First-principles data

According to r2SCAN, NaVOBr3Cl (space group P1) (remark: doubtful) has a mean electronic relative permittivity of 5.517 and a long-wavelength refractive index (mean over directions) of 2.349.

At the PBEsol level, Ta4W3 (space group I4/mmm) shows a lowest optical phonon at the zone centre (negative if imaginary) of 55.16 cm⁻¹.